First-principles data

B2 AgSc was studied in derived from VASP (r2SCAN), and from the RPA on the lowest face (on RPBE's orbitals, with r2SCAN's relaxation), where its product of shear modulus and interatomic spacing divided by the surface energy in the random phase approximation equals 6.47.

tetragonal AlZn2Hf in No. 123 was studied in derived from our DFT code (r2SCAN), and from the RPA on the lowest face (on RPBE's orbitals, with r2SCAN's relaxation), where its product of shear modulus and interatomic spacing divided by the surface energy in the random phase approximation equals 10.7.

Lu2RhAl4Si2 in I4/mmm was studied in derived from our DFT code (r2SCAN), and from the RPA on the lowest face (on RPBE's orbitals, with r2SCAN's relaxation), where its product of shear modulus and interatomic spacing divided by the surface energy in the random phase approximation equals 12.9.

delta-InNi in No. 221 was studied in derived from our DFT code (r2SCAN), and from the RPA on the lowest face (on RPBE's orbitals, with r2SCAN's relaxation), where its product of shear modulus and interatomic spacing divided by the surface energy in the random phase approximation equals 9.56.

cubic strontium hexaboride in No. 221 was studied in derived from our DFT code (r2SCAN), and from the RPA on the lowest face (on RPBE's orbitals, with r2SCAN's relaxation), where its product of shear modulus and interatomic spacing divided by the surface energy in the random phase approximation equals 11.8.

Within derived from our DFT code (r2SCAN), and from the RPA on the lowest face (on RPBE's orbitals, with r2SCAN's relaxation), tetragonal AlW in No. 129 is found to have a product of shear modulus and interatomic spacing divided by the surface energy in the random phase approximation of 21.9.

epsilon-FeSi-type nickel monosilicide was studied in derived from our DFT code (r2SCAN), and from the RPA on the lowest face (on RPBE's orbitals, with r2SCAN's relaxation), where its product of shear modulus and interatomic spacing divided by the surface energy in the random phase approximation equals 10.2.

Within derived from our DFT code (r2SCAN), and from the RPA on the lowest face (on RPBE's orbitals, with r2SCAN's relaxation), B2 rhodium aluminide is found to have a product of shear modulus and interatomic spacing divided by the surface energy in the random phase approximation of 12.9.